r2SCAN+rVV10 predicts that NaMgPSO3·9H2O in P21 has an effective mass of electrons along the crystallographic b axis of 0.47 m0, an electron effective mass me* at 4° from a of 0.49 m0 and an effective electron mass at 4° to the ab-plane normal of 0.51 m0.

r2SCAN gives monoclinic Cs3 F6 K2 Tl1 in C2/m, #12 an electron m* (∥ c) of 0.52 m0, an effective mass of electrons along the crystallographic b axis of 0.81 m0 and a me* (⊥ bc) of 7.6 m0.

r2SCAN+rVV10 gives orthorhombic Cs2 Pd1 Se2 in Immm, #71 an effective mass of electrons along the crystallographic b axis of 0.90 m0, a me* along a of 0.96 m0 and an electron m* (∥ c) of 6.0 m0.

r2SCAN+rVV10 predicts that rhombohedral Hg1 Li4 Sb2 in R-3m, #166 has an effective mass of electrons in the (001) plane of 0.55 m0 and an electron m* (∥ c) of 0.28 m0.

r2SCAN gives Y2GeO5 in Pnma an effective mass of electrons along the crystallographic b axis of 0.46 m0, an electron m* (∥ c) of 0.50 m0 and a me* along a of 0.54 m0.

r2SCAN+rVV10 predicts that orthorhombic Cl3 Li1 Rb2 in Cmcm, #63 has an electron m* (∥ c) of 0.42 m0, a me* along a of 0.45 m0 and an effective mass of electrons along the crystallographic b axis of 0.46 m0.

r2SCAN+rVV10 gives orthorhombic Br5 Ca1 Na1 Rb2 in Cmc21, #36 a me* along a of 0.33 m0, an effective mass of electrons along the crystallographic b axis of 0.45 m0 and an electron m* (∥ c) of 0.45 m0.

r2SCAN+rVV10 predicts that orthorhombic Dy1 I2 S2 Sm1 in Pmm2, #25 has a me* along a of 0.56 m0, an effective mass of electrons along the crystallographic b axis of 1.3 m0 and an electron m* (∥ c) of 1.8 m0.

r2SCAN+rVV10 gives trigonal Br6 Mg1 Pm1 Rb1 in P-31c, #163 an effective mass of electrons in the (001) plane of 2.0 m0 and an electron m* (∥ c) of 6.1 m0.

r2SCAN predicts that orthorhombic B4 Ca1 S7 in Pmn21, #31 has a me* along a of 0.32 m0, an electron m* (∥ c) of 0.96 m0 and an effective mass of electrons along the crystallographic b axis of 6.0 m0.

r2SCAN+rVV10 gives U2SnS6 in C2/m an effective mass of electrons along the crystallographic b axis of 7.7 m0, an electron effective mass along a direction 11° from [10−1] of 11 m0 and an electron effective mass along a direction 9° from [101] of 21 m0.

r2SCAN gives PtP2 in Pnnm an effective mass of electrons along the crystallographic b axis of 0.28 m0, an electron m* (∥ c) of 0.31 m0 and a me* along a of 0.33 m0.